Simulation summary

| Compound | Symmetry | System | Method | Remark | Result |
|---|---|---|---|---|---|
| elementary step HI* → H* + I* on the Si-terminated TaSi$_{2}$(10$\bar{1}$2) surface bearing 7.9 pre-adsorbed Si per nm² | - | periodic surface cell of 1.53 square nanometres | harmonic transition-state theory on RPBE//rev-vdW-DF2 | the reactant is unbound in this method, so this means little | log10(k$_{1}$/s⁻¹), forward step, T = 200 °C 10.9; log10(k$_{1}$/s⁻¹), forward step, T = 300 °C 11.0; log10(k$_{1}$/s⁻¹), forward step, T = 400 °C 11.1 |
| diamond(100)-(2×1), with one H on each dimer atom, after replacing 15.8 H per nm² by Br | - | in-plane supercell area: 1.01 nm2 | r²SCAN+rVV10 | a rebuilt layer, which a real surface needn't reach | initial mean Bader charge on lifted surface C with 1 bonds to added Br 0.01 e; Bader charge after modification (mean), lifted surface C bonded to 1 added Br -0.05 e; initial (pre-modification) average length of the surviving C–C back bonds of a lifted surface C that gains 1 Br from the added atoms 1.538 Å; average length of the intact C–C back bonds after surface modification, for a lifted surface C bonded to 1 added Br 1.404 Å |
| In$_{3}$AlAs$_{4}$ | P$\bar{4}$3m | $\mathrm{Cd_{Al}}$ defect, alloy with an ordered atomic arrangement | HSE | not checked against measurements | highest stable charge state 0.00 e; lower limit of the stable charge states -1 e |
| Ru | P6$_{3}$/mmc | ordered alloy with Mg substituting for 1 of 16 Ru atoms, neutral Ru$_{15}$Mg supercell, space group P$\bar{6}$m2, uniaxial tension along [0001], all other stress components relaxed | r²SCAN | run without spin, though a magnetic state lies lower at the highest stress | interatomic distance for the most elongated Ru–Ru neighbor pair under 12.5% tensile strain 3.055 Å; interatomic distance for the most elongated Ru–Ru neighbor pair under 15% tensile strain 3.143 Å; interatomic distance for the most elongated Ru–Ru neighbor pair under 17.5% tensile strain 3.225 Å; interatomic distance for the most elongated Ru–Ru neighbor pair under 20% tensile strain 3.307 Å |
| SH added to a Si dangling bond backed by two N and one O, near the interface between Si$_{2}$N$_{2}$O and the (001) face of Si | - | 3.4 Å deep in a-Si$_{2}$N$_{2}$O, measured from interface 2 | HSE | one site in one model; shallow levels aren't counted; a lower structure may be missing; its depth differs with its charge | charge state stable for all Fermi levels in the Si band gap 0.00 e |
| amorphous oxide with a metal composition of In:Ga:Zn = 2:1:1 | - | O atom (bonded to 2 In and 1 Ga; to 3 In and 1 Ga without the defect; 2.50 Å from the defect) at an O vacancy holding one H (charge -1; as H on metal; the missing O was bonded to 3 In and 1 Zn; nearest metals Zn at 1.7 Å, In at 1.9 Å, In at 2.0 Å, In at 2.4 Å and Ga at 3.7 Å) | r²SCAN | not checked against measurements; a learned potential made the glass; it may ionize in a larger cell; metals trap two of the electrons, and in HSE06 such forms are almost never as stable as charge +1; without the cell's charged background, about 0.2 eV higher per unit of positive charge; with the core hole its sign may differ | O 1s binding energy shift in the initial-state approximation, relative to the O mean in the pristine film 0.31 eV; initial-state chemical shift of the O 1s XPS binding energy from the same atom's defect-free value -0.19 eV |
| Ga_Si near the Si$_{3}$N$_{4}$/GaN heterointerface on the polar faces | - | 2.8 Å into the amorphous Si3N4 from interface 2, the N face, (000-1), of GaN against Si3N4, at a site bonded to 4 N | r²SCAN | one site in one model; shallow levels aren't counted | charge state stable throughout the band gap of GaN -1 e |
| an extra W atom in amorphous GeS2 | - | mean over cells' lowest sites | PBEsol on r²SCAN geometries | not checked against measurements; a learned potential made the glass; charge or spin leaves the guest in some cells; the guest binds to a flaw of the glass in some cells; an electronic state is unsure | E(2+/+) - E$_{VBM}$ 0.03 eV |
| AuAl2 | Fm-3m | S trapped at a vacancy of Au, S next to 8 Al | r²SCAN | - | minimum S-Al distance 2.75 Å; off-centre distance of sulfur from the closest ideal gold site (vacated) 0.00 Å |
| O vacancy near the amorphous HfO$_{2}$/amorphous In$_{2}$O$_{3}$ interface | - | a-In$_{2}$O$_{3}$ side, 0.6 Å from interface 1, local coordination 1 Hf + 2 In | HSE | one site in one model; one charge is only metastable; the glass itself may hold the carrier; a lower state of another sort isn't counted; a lower structure may be missing; this method missed its lab check | (+2/+1) charge transition level above the a-In$_{2}$O$_{3}$ VBM 2.83 eV; E$_{CBM}$(a-In$_{2}$O$_{3}$) − ε(+2/+1) -0.79 eV; (+2/+1) charge transition level above the a-HfO$_{2}$ VBM 3.12 eV; E$_{CBM}$(a-HfO$_{2}$) − ε(+2/+1) 2.44 eV; (+2/0) charge transition level above the a-In$_{2}$O$_{3}$ VBM 2.36 eV; E$_{CBM}$(a-In$_{2}$O$_{3}$) − ε(+2/0) -0.32 eV |
| H$_{3}$O⁺-assisted hydrolysis of GaF$_{2}$(H$_{2}$O)–OGa(OH)$_{2}$(H$_{2}$O) (a cluster mimicking Ga$_{2}$O$_{3}$) at the Ga–O bond in water | - | 3 additional explicit water molecules, 1 M etchant, hydrolysis | ωB97M-V/SMD//B3LYP-D4 | this method missed its lab check; includes the metal's uptake of water; the metal may hold too few waters; forms with a further bridge, which can be much lower, were left out | relative electronic energy of the pre-reactive complex (separated reactants set to zero) -118.3 kJ mol⁻¹; relative electronic energy of the product complex (separated reactants set to zero) -106.2 kJ mol⁻¹ |
| Rh(CH2CHCH2)(CO)2 adsorbed on Al/Rh-terminated RhAl(110) precovered with 2.0 CH2CHCH2 per nm² | - | 1.01 nm² cell | rev-vdW-DF2 | this method missed its lab check on clean surfaces | ΔE$_{ads}$ (negative for stable adsorption) -2.82 eV; change in adsorption energy relative to the clean surface (positive = weaker binding) 0.14 eV |